DFT results

| crystal | symmetry | case | method | remark | result |
|---|---|---|---|---|---|
| Zn₂AgLa (100) | Pnma | 10.5 Å slab | r²SCAN+SOC | - | density of states within about 0.2 eV of the Fermi level 0.682 states/eV per atom |
| Al₂MgO₄ | Cmcm | Zn_{Mg}, site fraction 1/6 | SevenNet-0 (machine-learned potential) | - | substitution energy 2.87 eV |
| orthorhombic MgSiN₂ | - | Ca_{Mg}, site fraction 1/8 | DFT-LDA | doubtful: it includes the strain energy of another functional's geometry | substitution energy 0.20 eV |
| Nb2IrPd | P4/mmm | (110) surface, 4.0 Å film | r²SCAN+rVV10 | doubtful | density of states within about 0.2 eV of the Fermi level 1.157 states/eV per atom |